Calculated properties

| compound | case | functional | remark | result |
|---|---|---|---|---|
| aminated monoclinic HfO2(001), with 3.8 bridging NH2 and 3.8 bridging OH per nm² | reaction N-H* + SiMe3(NMe2) → N-SiMe3* + HNMe2 (SiMe3(NMe2) = (dimethylamino)trimethylsilane), 1.06 nm² cell, gas at 10 Pa | transition-state theory on r2SCAN+rVV10 | this method missed its lab check on sticking probabilities; a lower path may exist; the slab has a lower form | log10(r_net / s⁻¹) per site at 150 °C, competing reactions neglected -13.4; log10(r_net / s⁻¹) per site at 250 °C, competing reactions neglected -11.3; log10(r_net / s⁻¹) per site at 350 °C, competing reactions neglected -9.9; log10(r_net / s⁻¹) per site at 450 °C, competing reactions neglected -8.8 |
| bare Ru(0001) | reaction TiI4 → TiI3* + I*, 1.01 nm² cell, gas at 10 Pa | transition-state theory on rev-vdW-DF2//r2SCAN+rVV10 | this method missed its lab check on sticking probabilities; a lower path may exist; other bonds change too | log10(r_net / s⁻¹) per site at 150 °C, competing reactions neglected 4.0; log10(r_net / s⁻¹) per site at 250 °C, competing reactions neglected 4.0; log10(r_net / s⁻¹) per site at 350 °C, competing reactions neglected 4.0; log10(r_net / s⁻¹) per site at 450 °C, competing reactions neglected 3.9 |
| clean tungsten (110) surface | reaction Ru(EtCp)2 → C14H17Ru* + H* (by C-H scission; Ru(EtCp)2 = bis(ethylcyclopentadienyl)ruthenium) at a full inhibitor layer of ethanol (bound by EtOH → C2H5O* + ½ H2; 6.7 per nm²), 1.48 nm² periodic slab, gas held at 10 Pa | transition-state theory on rev-vdW-DF2//r2SCAN+rVV10 | not checked against measurements; an unconfirmed saddle; assumes that the H is carried off; with estimated vibrations | log10(r_net / s⁻¹) per site at 150 °C, competing reactions neglected -19.5; log10(r_net / s⁻¹) per site at 250 °C, competing reactions neglected -16.1; log10(r_net / s⁻¹) per site at 350 °C, competing reactions neglected -13.8 |
| methylated a-SiO2 representing SiOCH, with surface densities of 2.8 nm⁻² for Si-CH3 and 1.4 nm⁻² for OH | reaction Ru(tmm)(CO)3 → Ru(tmm)(CO)2* + CO (Ru(tmm)(CO)3 = tricarbonyl(trimethylenemethane)ruthenium) at a full inhibitor layer of HCOOH (bound by HCOOH + OH* → CHO2* + H2O; 1.4 per nm²), 1.45 nm² periodic slab, gas held at 10 Pa | transition-state theory on ωB97M-V//r2SCAN+rVV10 | not checked against measurements; an unconfirmed saddle; one patch of a glass that a learned potential made; the slab may have a lower form; with estimated vibrations | log10(r_net / s⁻¹) per site at 150 °C, competing reactions neglected -14.0; log10(r_net / s⁻¹) per site at 250 °C, competing reactions neglected -11.4; log10(r_net / s⁻¹) per site at 350 °C, competing reactions neglected -9.7 |